Computed values

Within DD-PBE0 on HSE06 geometries, C on N's site next to P on Si's site in β-Si3N4 (space group P63/m) (charge +1, spin 1/2, on the N site with 3 Si at a mean 1.73 Å, about Cs symmetry, nucleus: N with 3 Si at 1.73 Å, 2.88 Å from the atom with the most spin, mean of 2 alike) is found to have a ¹⁴N Fermi contact hyperfine constant of 1.28 MHz, a dipolar hyperfine coupling T of ¹⁴N (A∥ = A_iso + 2T) of 0.80 MHz, a ¹⁴N quadrupole coupling constant e²qQ/h of -2.27 MHz and a net unpaired spin inside the atomic Voronoi polyhedron of 0.011 electrons. Within DD-PBE0 on HSE06 geometries, a substitutional Ge impurity at the Si site (Ge_Si) in sinoite (disilicon dinitride oxide) (charge -1, spin 1/2, about C1 symmetry, nucleus: N with 2 Si at 1.70 Å and 1 Ge at 1.93 Å, 1.93 Å from the atom with the most spin) (remark: this charge is never the stable one) is found to have a ¹⁴N Fermi contact hyperfine constant of 11.6 MHz, a dipolar hyperfine coupling T of ¹⁴N (A∥ = A_iso + 2T) of 0.95 MHz, a ¹⁴N quadrupole coupling constant e²qQ/h of -2.48 MHz and a net unpaired spin inside the atomic Voronoi polyhedron of 0.020 electrons. Within DD-PBE0 on HSE06 geometries, interstitial Ni in wurtzite GaN (space group P63mc) (charge +2, spin 1, about C3v symmetry, nucleus: N with 4 Ga at 1.99 to 2.01 Å and 1 Ni at 2.32 Å, 2.32 Å from the atom with the most spin, mean of 3 alike) is found to have a ¹⁴N Fermi contact hyperfine constant of 8.88 MHz, a dipolar hyperfine coupling T of ¹⁴N (A∥ = A_iso + 2T) of 2.22 MHz, a ¹⁴N quadrupole coupling constant e²qQ/h of -0.82 MHz and a net unpaired spin inside the atomic Voronoi polyhedron of 0.073 electrons. Within DD-PBE0 on HSE06 geometries, a native N interstitial (N_i) in aluminium nitride (charge +2, spin 1/2, about C1 symmetry, nucleus: N with 4 Al at 1.82 to 1.91 Å, 2.84 Å from the atom with the most spin) is found to have a ¹⁴N Fermi contact hyperfine constant of 5.33 MHz, a dipolar hyperfine coupling T of ¹⁴N (A∥ = A_iso + 2T) of 1.71 MHz and a net unpaired spin inside the atomic Voronoi polyhedron of 0.030 electrons.